| Crystal | Symmetry | Functional | Result |
|---|---|---|---|
| InAlB2P4 | Pmm2 | GW (G0W0@HSE06) | calculated band-gap energy 1.20 eV |
| TiZn2Sb | P4/mmm | PET-OMAD-S (machine-learned potential) | lowest zone-center optical phonon frequency (negative if imaginary) 80.08 cm-1 |
| LaRu2Ga2 | I4/mmm | DFT-HSE06 | calculated band-gap energy 0.00 eV |
| K3RbAu2Sb2 | Pm | HISS | conduction-band effective mass 0.35 mₑ |